Simulation summary

monoclinic SbAlO$_3$ (space group Cm), fixed SbGaO$_3$ cell / r2SCAN+rVV10 / hole mass (harmonic mean over directions) 1.465 m_e